Simulation summary

α-cristobalite SiO₂(101) slab with 4.9 single Si–OH groups per square nanometer of surface, reaction O-AlMe2* + AcOH → O-AlMe(OAc)* + CH4 (co-reactant's ligand exchange; following O-H* + AlMe3 → O-AlMe2* + CH4; the grafted Al is bonded to one O and one OH of the surface), 1.63 nm² cell by HSE06-D3(BJ)//r2SCAN+rVV10 with a ωB97M-V cluster correction (remark: not checked against measurements; includes a rearrangement of the surface) -> pre-reaction adsorption energy (negative = energetically favorable) -0.97 eV